{"formula": "N diffusion along the Σ11 (113)[1-10] symmetric tilt grain boundary in fcc Rh", "xc": "DFT-r2SCAN", "remark": "this method missed its lab check", "solute segregation energy from the preferred site in bulk rhodium (negative for binding) [eV]": -0.52}